Calculated properties

[r²SCAN+rVV10 shifted to the HSE06 gap] TlIn4Br5 (space group #71): calculated absorption onset relative to the band gap = 0.03 eV, photon energy hν at the 10 per micron onset of direct absorption = 2.77 eV, absorption coefficient at 589 nm from direct transitions = 4.5 per μm, ideal solar cell efficiency for a 0.5 μm thick absorber with direct absorption only = 27.3 %
[r²SCAN shifted to the HSE06 gap] PbAu2S4 (space group #88): calculated absorption onset relative to the band gap = 0.42 eV, photon energy hν at the 10 per micron onset of direct absorption = 1.80 eV, absorption coefficient at 589 nm from direct transitions = 13 per μm, ideal solar cell efficiency for a 0.5 μm thick absorber with direct absorption only = 15.8 %
[r²SCAN shifted to the HSE06 gap] defect-spinel dialuminum trisulfide: calculated absorption onset relative to the band gap = 1.36 eV, photon energy hν at the 10 per micron onset of direct absorption = 5.01 eV, absorption coefficient at 589 nm from direct transitions = 0.00 per μm, ideal solar cell efficiency for a 0.5 μm thick absorber with direct absorption only = 0.9 %
[r²SCAN+U shifted to the HSE06 gap] La2ZnCoO6 (space group #148): calculated absorption onset relative to the band gap = 0.02 eV, photon energy hν at the 10 per micron onset of direct absorption = 2.78 eV, absorption coefficient at 589 nm from direct transitions = 0.00 per μm, ideal solar cell efficiency for a 0.5 μm thick absorber with direct absorption only = 12.3 %